Simulation summary

Formula & Functional & Result \\
\hline
orthorhombic Pd$_2$B (101)/hexagonal InN (10$\bar{1}$0) interface & r²SCAN+rVV10 & smallest cross-interface atomic separation 1.36 Å; interfacial dipole 0.540 eV \\
Cmc21 WP2(111) on Pnma Sb2Se3(100) & r²SCAN+rVV10 & smallest cross-interface atomic separation 2.34 Å; interfacial dipole -0.215 eV \\
fcc Pt (100)/chalcopyrite CuBS$_2$ (110) interface & r²SCAN+rVV10 & smallest cross-interface atomic separation 2.07 Å; interfacial dipole 0.928 eV \\
hexagonal C (0001)/orthorhombic SrGa$_2$Te$_4$ (010) interface & r²SCAN+rVV10 & smallest cross-interface atomic separation 3.06 Å; interfacial dipole 0.431 eV \\
cubic ZrRu (111)/rhombohedral Sb$_2$TeSe$_2$ (0001) interface & r²SCAN+rVV10 & smallest cross-interface atomic separation 2.70 Å \\
I4/mmm MoSi2(101) on R-3m Ge4As2Te7(0001) & r²SCAN+rVV10 & smallest cross-interface atomic separation 2.56 Å; interfacial dipole 0.733 eV \\
β-WP$_2$ (021)/tetragonal MgH$_2$ (110) interface & r²SCAN+rVV10 & smallest cross-interface atomic separation 1.42 Å; interfacial dipole 1.76 eV \\
Fm-3m Au(110) on I4/mcm BaTe2(112) & r²SCAN+rVV10 & smallest cross-interface atomic separation 2.72 Å; interfacial dipole 1.33 eV \\
tetragonal NbAs (103)/monoclinic Ni$_3$Sn$_4$ (100) interface & r²SCAN+rVV10 & smallest cross-interface atomic separation 2.29 Å; contact potential difference Φ(film) − Φ(substrate) 0.443 eV \\
α-Al (111)/trigonal MgBe$_2$N$_2$ (0001) interface, lattice match 3 & r²SCAN+rVV10 & smallest cross-interface atomic separation 2.29 Å; interfacial dipole 1.84 eV \\
L12 ThRh$_3$ (110)/cubic CsBr (110) interface & r²SCAN+rVV10 & smallest cross-interface atomic separation 2.63 Å; interfacial dipole 2.34 eV \\
P6/mmm NbAu2(10-10) on R3m InGaZnO4(11-20) & r²SCAN+rVV10 & smallest cross-interface atomic separation 1.89 Å; interfacial dipole 0.123 eV \\
WC-type MoP (10$\bar{1}$0)/antifluorite Na$_2$O (111) interface & r²SCAN+rVV10 & smallest cross-interface atomic separation 3.00 Å; interfacial dipole 2.36 eV \\
Fm-3m Ag(110) on Cmcm InPO4(112), fit 2 & r²SCAN+rVV10 & smallest cross-interface atomic separation 2.28 Å; interfacial dipole -1.59 eV \\
monoclinic Pt$_5$Se$_4$ (001)/tetragonal CdZnTe$_2$ (100) [zincblende (110)] interface & r²SCAN+rVV10 & smallest cross-interface atomic separation 2.68 Å; interfacial dipole 0.297 eV \\
Pm-3m ScAl3(110) on P42/mnm MgH2(110), fit 4 & r²SCAN+rVV10 & smallest cross-interface atomic separation 1.95 Å; interfacial dipole 0.414 eV \\
fcc Pb (100)/tetragonal Si$_3$Ge (112) [diamond structure (110)] interface, lattice match 2 & r²SCAN+rVV10 & smallest cross-interface atomic separation 2.74 Å; interfacial dipole -1.16 eV \\
Fm-3m Pt(100) on P4/nmm AcOBr(001) & r²SCAN+rVV10 & smallest cross-interface atomic separation 2.65 Å; interfacial dipole 1.22 eV \\
orthorhombic Hf$_3$AlN (021)/rhombohedral InBO$_3$ (10$\bar{1}$1) interface & r²SCAN+rVV10 & smallest cross-interface atomic separation 2.00 Å; interfacial dipole 0.247 eV \\
L12 CuAu$_3$ (100)/rhombohedral LaCuO$_2$ (01$\bar{1}$2) interface & r²SCAN+rVV10 & smallest cross-interface atomic separation 1.94 Å; interfacial dipole 1.77 eV \\
hexagonal Pd$_2$Si (0001)/rhombohedral Y$_6$WO$_{12}$ (11$\bar{2}$0) interface & r²SCAN+rVV10 & smallest cross-interface atomic separation 1.69 Å; interfacial dipole 2.37 eV \\
P4/nmm PaAs2(001) on F-43m GaP(100) & r²SCAN+rVV10 & smallest cross-interface atomic separation 2.62 Å; interfacial dipole -0.178 eV \\
monoclinic HfZrO$_4$ (001) [ferroelectric hafnia (100)]/tetragonal K$_2$PdCl$_4$ (001) interface & r²SCAN+rVV10 & smallest cross-interface atomic separation 2.75 Å \\
α-Al (110)/cubic Li$_2$S (111) interface & r²SCAN+rVV10 & smallest cross-interface atomic separation 2.60 Å; interfacial dipole 1.34 eV \\